{"compound": "am-InGaZnO4", "system": "O atom (bonded to 2 In, 1 Ga and 1 Zn at 1.96 to 2.40 Å), defect-free, quenched sample 6", "method": "HSE06 on r2SCAN geometries", "remark": "such values missed their lab check; a learned potential made the glass", "quadrupole coupling C_Q of ¹⁷O [MHz]": 2.93}
{"compound": "2H-aluminium nitride", "system": "defect pair of N-site O and Al-site Zn, in its lowest form at each charge", "method": "DFT (r2SCAN)", "remark": "not checked against measurements", "lowest principal value of the elastic dipole (positive if it expands the crystal) (charge +1, Fermi level at the valence band top) [eV]": 1.4, "middle principal value of the elastic dipole (positive if it expands the crystal) (charge +1, Fermi level at the valence band top) [eV]": 2.5, "highest principal value of the elastic dipole (positive if it expands the crystal) (charge +1, Fermi level at the valence band top) [eV]": 5.4}
{"compound": "gas-phase ligand exchange between ZrF4 and Zn(C2H5)2 to form Zr(C2H5)F3 and Zn(C2H5)F", "method": "collision-limit rate theory on CCSD(T)//ωB97X-D3(BJ)", "remark": "not checked against measurements; no saddle was found, and the real rate may be far lower", "log10 of an upper bound on the rate constant in cm³ molecule⁻¹ s⁻¹ (100 °C, high-pressure limit)": -23.7, "log10 of an upper bound on the rate constant in cm³ molecule⁻¹ s⁻¹ (200 °C, high-pressure limit)": -20.5, "log10 of an upper bound on the rate constant in cm³ molecule⁻¹ s⁻¹ (300 °C, high-pressure limit)": -18.3, "log10 of an upper bound on the rate constant in cm³ molecule⁻¹ s⁻¹ (400 °C, high-pressure limit)": -16.8}
{"compound": "free-standing (011) slab of monoclinic (P21/c) ZrO2 with 8 cation layers", "system": "with 1 × (O replaced by 2 F) on each face per 38 Å² cell", "method": "r2SCAN+rVV10", "remark": "not checked against measurements", "change from the bulk in the spacing between cation layers 1 and 2 (counted from the surface, mean of both faces) [%]": -7.3, "change from the bulk in the spacing between cation layers 2 and 3 (counted from the surface, mean of both faces) [%]": 2.8, "change from the bulk in the spacing between cation layers 3 and 4 (counted from the surface, mean of both faces) [%]": -1.1, "change from the bulk in the spacing between cation layers 4 and 5 (counted from the surface, mean of both faces) [%]": 0.8}
{"compound": "Hf on the Ga site at the 180° domain boundary on the (21-30) plane in wurtzite GaN", "system": "an IDB* with a kink every 2½ cells, whose step moves those kinks, charge +1, one defect per 87 Å² of wall", "method": "r2SCAN+rVV10", "remark": "not checked against measurements", "barrier for the same area of wall without the defect [eV]": 1.138}
{"compound": "gas-phase dissociative ionization e⁻ + InMeF → InF⁺ + CH3 + 2 e⁻", "method": "CCSD(T)//ωB97X-D3(BJ)", "remark": "not checked against measurements", "thermochemical threshold energy at 0 K [eV]": 10.51}
{"compound": "clean (-111) surface of monoclinic HfO2", "system": "ordered monolayer of the phosphonic acid C2H7O3P (R-PO(OH)2 → RPO3H* + H*, R = ethyl, H* on a surface anion), 4.58 molecules per nm², 2 per cell", "method": "optB88-vdW on rev-vdW-DF2 geometries", "remark": "this kind of calculation missed its lab check; such changes were mostly too negative; a proton has passed between the heads, so the equation gives their average form", "change in work function on coating (the step in the vacuum level, with no band bending) [eV]": -1.35}
{"compound": "Ru(0001) (clean surface)", "system": "C atom (bonded to 2 F, and to 2 Ru of the surface) of intact adsorbed CF2, coverage 0.99 per nm²", "method": "r2SCAN on r2SCAN+rVV10 geometries", "Bader charge of C (ground state) [e]": 0.80, "Bader charge of C (with the core hole, counting its charge) [e]": 0.18, "adsorbate's gain of Bader electrons with the core hole (which overstates the charge transfer)": 1.06}
{"compound": "α-cristobalite SiO2(101) with 2.4 OSiMe3 and 2.4 OH per nm²", "system": "band of the Si-O stretch of OH bonded to Si (mixed with the motion of the slab's own bonds; 4 modes per cell), 1.6 nm² cell", "method": "r2SCAN+rVV10", "remark": "such values missed their lab check in r2SCAN+rVV10; one of several forms of this termination", "harmonic wavenumber of the band's lowest mode [cm-1]": 955, "harmonic wavenumber of the band's highest mode [cm-1]": 964}
{"compound": "splitting of a free ZrF3Cl molecule into neutral ZrF3 and Cl fragments", "method": "ωB97M-V//ωB97X-D3(BJ)", "remark": "not checked against measurements", "bond dissociation energy at 0 K [eV]": 5.09}
{"compound": "layered hexagonal Al0.67Sc0.33N alloyed with Ga (16.7% of the cation sublattice), flat layers imposed", "system": "clamped to the wurtzite phase's (0001) plane at -2% biaxial strain, one quasi-random Al24Sc16Ga8N48 cell", "method": "DFT (LDA)", "remark": "the same calculation in HSE06 missed its lab check", "calculated band gap (counting any defect levels) [eV]": 1.6}
{"compound": "post-abstraction complex for TaBr5 + SiCl3 → TaBr4 + SiBrCl3 (gas phase)", "system": "doublet", "method": "ωB97X-D3(BJ)", "Ta-Br distance (bond that the reaction breaks) [Å]": 2.89, "Ta-Br Mayer bond order (bond that the reaction breaks)": 0.28, "Si-Br distance (bond that the reaction forms) [Å]": 2.21, "Si-Br Mayer bond order (bond that the reaction forms)": 1.11}
{"compound": "amorphous Si3N4 surface with 4.3 NH2 nm⁻² and 4.3 NH nm⁻²", "system": "reaction [C5H7O2]* + Hf(MeCp)2Me(OMe) → Me* + [C5H7O2]Hf(MeCp)2(OMe) (Hf(MeCp)2Me(OMe) = methoxo(methyl)bis(methylcyclopentadienyl)hafnium) at a full inhibitor layer of acetylacetone (enol) (bound by Hacac + NH2* → C5H7O2* + NH3; 3.4 per nm²), less one molecule per cell,, 1.16 nm² cell", "method": "r2SCAN+rVV10", "remark": "an unconfirmed saddle; one patch of a glass that a learned potential made; the slab has a lower form", "reacting Hf-O distance at the transition state [Å]": 3.71, "reacting C-Si distance at the transition state [Å]": 2.50, "reacting Hf-C distance at the transition state [Å]": 2.38, "reacting O-Si distance at the transition state [Å]": 1.82}
{"compound": "Sc-doped antipolar orthorhombic Pbca Hf0.5Zr0.5O2 with 6.25% Sc on the cation sites and 1.56% charge-compensating O vacancies on the O sites", "system": "clamped to the polar phase's (111) plane at +1% biaxial strain, in its own lowest orientation, one quasi-random Hf15Zr15Sc2O63 cell", "method": "DFT (LDA)", "remark": "not checked against measurements", "shortest edge of the pseudocubic cell [Å]": 4.994, "middle edge of the pseudocubic cell [Å]": 5.053, "longest edge of the pseudocubic cell [Å]": 5.201}
{"compound": "model native oxide of W: a-WO3, 4.1 OH nm⁻²", "system": "reaction butanal → butanal* (bound by its C and its O), 1.46 nm² cell", "method": "optB88-vdW//r2SCAN+rVV10", "remark": "not checked against measurements; one patch of a glass that a learned potential made", "reaction energy (from the separated reactants to the adsorbed products) [eV]": -0.66}
{"compound": "5-atom Mo cluster on the bare MgO(100) surface", "system": "lowest flat-lying form", "method": "r2SCAN+rVV10", "remark": "the flat form isn't level", "shortest Mo-Mo distance within the cluster [Å]": 2.05, "shortest distance to a surface O atom [Å]": 2.05, "net Bader charge on the cluster [e]": -0.25, "net Hirshfeld spin moment on the cluster [μB]": 0.0, "adhesion energy against the free cluster frozen in this shape (positive if bound) [eV]": 4.82}